| Formula | Space group | System | Functional | Remark | Result |
|---|---|---|---|---|---|
| 3C-SiC | - | W_Si, charge state 0, 2 unpaired spins, defect concentration 1e20 cm⁻³ | r2SCAN + T-matrix and Boltzmann transport | this method missed its lab check; leaves out scattering by the defect's spin or reorientation | lattice thermal conductivity κL at 300 K in the mass-only approximation for defect scattering 178 W/(m K); κL (300 K, defect IFC perturbation only) 318 W/(m K) |
| monoclinic Ga2O3 | - | K_Ga, 1×10²⁰ cm⁻³ defects of charge -2 on octahedral gallium sites, free-carrier scattering omitted, a axis longest and b shortest | HSE06 (partly with r2SCAN force constants) + T-matrix and Boltzmann transport | the same calculation in r2SCAN missed its lab check on dopants that give free carriers; the defect's scattering is probably a little low | a-axis phonon thermal conductivity at 300 K 10.1 W/(m K); phonon thermal conductivity in the b direction at 300 K 15.7 W/(m K); phonon thermal conductivity normal to the (001) plane at 300 K 13.6 W/(m K) |
| ZnInGaO4 | R3m | K_In, ordered cell, q = -2, no phonon-electron scattering, n_def = 1e20 cm⁻³, isotropic average | r2SCAN + T-matrix and Boltzmann transport | this method missed its lab check on dopants that give free carriers; the defect's scattering is probably a little low; the real, disordered material conducts heat much less well | kL (T = 300 K, boundary scattering length 20 nm) 5.22 W/(m K); kL (T = 300 K, boundary scattering length 100 nm) 9.01 W/(m K); kL (T = 300 K, boundary scattering length 1000 nm) 14.8 W/(m K) |